Simulation summary

elemental silicon (Si), (001) slab, 5.4 Å slab, dangling bonds saturated with H by r2SCAN → electron affinity 3.3 eV
ordered Sb$_2$Se$_{2.5}$S$_{0.5}$, 2D slab by PBE → electron affinity 4.9 eV
monoclinic Pt1 S2 Se2 Sn1 (space group P2/m), 2D slab, 3 ML by HSE06@PBE → electron affinity 4.6 eV
boron nitride (BN), 2D slab by HSE06@PBE → electron affinity 1.0 eV
α-cristobalite GeO2 (space group P41212), (001) surface, 12.6 Å film by rSCAN → electron affinity 5.7 eV
orthorhombic indium monochloride (InCl) (space group Cmcm), (001) slab, 11.3 Å thick film by HSE06@PBE → electron affinity 3.1 eV
BiTeI (space group P3m1), sheet, 2 layers by HSE06@PBE (remark: doubtful) → electron affinity 4.5 eV
rhombohedral Ga1 In1 Se1 Te1 (space group R3m), 2D slab, 3 ML by SCAN (remark: doubtful) → electron affinity 5.1 eV
monoclinic Ge4 S1 Se1 Te2 (space group Pm), 2D slab, 1L by LDA → electron affinity 4.0 eV
cubic strontium dihydride (SrH$_2$) (space group Fm-3m), (110) slab, 8.3 Å thick film by WC → electron affinity 1.9 eV
rhombohedral ordered Ga$_{0.5}$Al$_{0.5}$N (space group R3m), (11-20) slab, 4.7 Å thick film by HSEsol → electron affinity 3.6 eV
orthorhombic magnesium germanium nitride (space group Pna2$_1$), (100) slab, 13.8 Å thick film by r2SCAN+D3(BJ)-ATM → electron affinity 3.2 eV